At the vdW-DF level, Hf2Ti4BiSb in P-1 (remark: doubtful: it includes the strain energy of another functional's geometry) shows a ΔE_mix vs. Cmcm HfTi₂Sb and Cmcm HfTi₂Bi of 4.815 meV per atom.